Computed values

At the PET-OMat-S (machine-learned potential) level, antifluorite magnesium plumbide (same cell size and shape as Mg<sub>2</sub>Sn) shows a bulk modulus of 46 GPa. As measured, unstrained Mg2Pb (Fm-3m) has a bulk modulus of 38.6 GPa. According to r2SCAN+D3(BJ), ordered CuIn<sub>0.5</sub>Al<sub>0.5</sub>O<sub>2</sub> (No. 12) (+1% axial strain in the [100] direction) has a theoretical smallest valence-to-conduction band gap at the same k-point of 1.505 eV. According to RPBE, HfSe<sub>2</sub> (hafnium diselenide) (No. 225) has a DOS within ~0.2 eV of E<sub>F</sub> of 0.268 states/eV per atom and an average Fermi velocity of 5.214 10⁵ m/s. According to DFT-PBEsol, ordered Sn<sub>0.5</sub>Si<sub>0.5</sub>O<sub>2</sub> (No. 216) has a volume per atom of 22.4 Å³ per atom.